Compound; System; Functional; Remark; ³³S hfcc a_iso [MHz]; Anisotropic ³³S hyperfine parameter b (A∥ = a + 2b) [MHz]
m-hafnium(IV) oxide; S_O–S_O, charge +1, spin 1/2, on the O site with 3 Hf at a mean 2.08 Å and the O site with 3 Hf at a mean 2.08 Å, about C1 symmetry, nucleus: S with 4 Hf at 2.40 to 3.08 Å and 1 S at 2.54 Å, part of the defect, 2.54 Å from the atom with the most spin; r²SCAN on HSE06 geometries; "this charge is never the stable one; the isotropic part lacks core polarization"; 95.8; 27.3